In₅Sn₂Bi₅ [C2/m, No. 12] / r2SCAN+rVV10 / mean Bader basin volume (In) 26.3 Å³ / mean Bader basin volume (Sn) 27.8 Å³ / mean Bader basin volume (Bi) 31.8 Å³
BaAg6Se4 [I4/mmm] / r2SCAN / mean Bader basin volume (Ag) 20.2 Å³ / mean Bader basin volume (Ba) 27.9 Å³ / mean Bader basin volume (Se) 26.7 Å³
S₂Br₂ [Aea2, No. 41] / r2SCAN+rVV10 / mean Bader basin volume (S) 23.1 Å³ / mean Bader basin volume (Br) 34.0 Å³
Sr₂MnPdO₆ [R3̄, No. 148] / r2SCAN+U / mean Bader basin volume (Sr) 14.9 Å³ / mean Bader basin volume (Mn) 6.7 Å³ / mean Bader basin volume (Pd) 10.7 Å³ / mean Bader basin volume (O) 11.6 Å³
CaPtF₅ [C2/c, No. 15] / r2SCAN / mean Bader basin volume (Ca) 12.2 Å³ / mean Bader basin volume (Pt) 15.2 Å³ / mean Bader basin volume (F) 16.1 Å³
sillenite-type Bi₁₂GaO₂₀ / r2SCAN / mean Bader basin volume (Bi) 19.3 Å³ / mean Bader basin volume (Ga) 8.7 Å³ / mean Bader basin volume (O) 13.9 Å³
SrIr₃Si₂ [P6/mmm, No. 191] / r2SCAN / mean Bader basin volume (Sr) 16.6 Å³ / mean Bader basin volume (Ir) 21.3 Å³ / mean Bader basin volume (Si) 10.1 Å³
La₃Sb₂Se [P3̄m1, No. 164] / r2SCAN+rVV10 / mean Bader basin volume (La) 24.2 Å³ / mean Bader basin volume (Sb) 43.6 Å³ / mean Bader basin volume (Se) 35.3 Å³
Ag₆AsCl₁₂ [R3̄, No. 148] / r2SCAN+rVV10 / mean Bader basin volume (Ag) 18.6 Å³ / mean Bader basin volume (As) 13.6 Å³ / mean Bader basin volume (Cl) 26.0 Å³
BaNi₂Zn₉ [I4₁/amd, No. 141] / r2SCAN / mean Bader basin volume (Ba) 24.2 Å³ / mean Bader basin volume (Ni) 14.5 Å³ / mean Bader basin volume (Zn) 15.2 Å³
Co5PdSe8 [F-43m] / r2SCAN / mean Bader basin volume (Co) 11.1 Å³ / mean Bader basin volume (Pd) 20.9 Å³ / mean Bader basin volume (Se) 21.8 Å³
ScCuAs₂ [P4/nmm, No. 129] / r2SCAN / mean Bader basin volume (Sc) 11.0 Å³ / mean Bader basin volume (Cu) 12.6 Å³ / mean Bader basin volume (As) 21.9 Å³
V₂RhIr₉ [P4/mmm, No. 123] / r2SCAN / mean Bader basin volume (V) 8.4 Å³ / mean Bader basin volume (Rh) 12.8 Å³ / mean Bader basin volume (Ir) 15.3 Å³
Tl₂Y₄Cu₄S₉ [C2/m, No. 12] / r2SCAN / mean Bader basin volume (Tl) 28.3 Å³ / mean Bader basin volume (Y) 14.2 Å³ / mean Bader basin volume (Cu) 13.5 Å³ / mean Bader basin volume (S) 26.5 Å³
Tl₃InF₆ [Fm3̄m, No. 225] / r2SCAN / mean Bader basin volume (Tl) 30.7 Å³ / mean Bader basin volume (In) 10.9 Å³ / mean Bader basin volume (F) 16.4 Å³
Hf2TiNiRh2Al3 [Amm2] / r2SCAN / mean Bader basin volume (Hf) 13.7 Å³ / mean Bader basin volume (Ti) 10.5 Å³ / mean Bader basin volume (Ni) 24.2 Å³ / mean Bader basin volume (Rh) 25.2 Å³ / mean Bader basin volume (Al) 9.8 Å³
MgPd₅In₂ [I4/mmm, No. 139] / r2SCAN / mean Bader basin volume (Mg) 5.7 Å³ / mean Bader basin volume (Pd) 18.8 Å³ / mean Bader basin volume (In) 15.7 Å³
NdMn₆Sn₆ [Immm, No. 71] / r2SCAN / mean Bader basin volume (Nd) 20.5 Å³ / mean Bader basin volume (Mn) 14.7 Å³ / mean Bader basin volume (Sn) 25.1 Å³
Sc₄CSb₂ [I4/mmm, No. 139] / r2SCAN / mean Bader basin volume (Sc) 11.9 Å³ / mean Bader basin volume (C) 16.5 Å³ / mean Bader basin volume (Sb) 41.2 Å³
Sr11Mg2Si10 [C2/m] / r2SCAN / mean Bader basin volume (Sr) 21.8 Å³ / mean Bader basin volume (Mg) 8.5 Å³ / mean Bader basin volume (Si) 38.2 Å³
CaLa₁₂Ni₆ [Im3̄, No. 204] / r2SCAN / mean Bader basin volume (Ca) 23.6 Å³ / mean Bader basin volume (La) 32.6 Å³ / mean Bader basin volume (Ni) 23.5 Å³
ScCoAl3 [Pnma] / r2SCAN / mean Bader basin volume (Sc) 12.6 Å³ / mean Bader basin volume (Co) 30.3 Å³ / mean Bader basin volume (Al) 12.6 Å³
LaMgPd6 [P4/mmm] / r2SCAN / mean Bader basin volume (La) 17.8 Å³ / mean Bader basin volume (Mg) 5.5 Å³ / mean Bader basin volume (Pd) 18.7 Å³
MoTe2 [P-6m2] / r2SCAN+rVV10 / mean Bader basin volume (Mo) 16.1 Å³ / mean Bader basin volume (Te) 34.4 Å³
C₂₄H₂₄FeN₆O₂Se₂ [P1̄, No. 2] / r2SCAN+rVV10 / mean Bader basin volume (N) 15.8 Å³ / mean Bader basin volume (H) 6.1 Å³ / mean Bader basin volume (Fe) 9.6 Å³ / mean Bader basin volume (C) 10.4 Å³ / mean Bader basin volume (O) 14.5 Å³ / mean Bader basin volume (Se) 36.5 Å³
CrSeS [P2₁/m, No. 11] / r2SCAN+rVV10 / mean Bader basin volume (Cr) 9.5 Å³ / mean Bader basin volume (Se) 24.5 Å³ / mean Bader basin volume (S) 22.4 Å³
YHfP2 [R-3m] / r2SCAN / mean Bader basin volume (Y) 14.6 Å³ / mean Bader basin volume (Hf) 13.6 Å³ / mean Bader basin volume (P) 26.0 Å³
CaRh₂TeO₆ [R3, No. 146] / r2SCAN / mean Bader basin volume (Ca) 11.7 Å³ / mean Bader basin volume (Rh) 12.3 Å³ / mean Bader basin volume (Te) 14.7 Å³ / mean Bader basin volume (O) 11.3 Å³
TlAcSnCl₆ [P4₂nm, No. 102] / r2SCAN+rVV10 / mean Bader basin volume (Tl) 32.1 Å³ / mean Bader basin volume (Ac) 25.2 Å³ / mean Bader basin volume (Sn) 22.6 Å³ / mean Bader basin volume (Cl) 36.6 Å³
YWN₃ [C2/c, No. 15] / r2SCAN / mean Bader basin volume (Y) 13.5 Å³ / mean Bader basin volume (W) 12.2 Å³ / mean Bader basin volume (N) 16.7 Å³
Li₂CuCl₃ [Imm2, No. 44] / r2SCAN / mean Bader basin volume (Li) 3.6 Å³ / mean Bader basin volume (Cu) 15.2 Å³ / mean Bader basin volume (Cl) 32.4 Å³
SrYCu₂ [P4/mmm, No. 123] / r2SCAN / mean Bader basin volume (Sr) 21.6 Å³ / mean Bader basin volume (Y) 16.8 Å³ / mean Bader basin volume (Cu) 28.1 Å³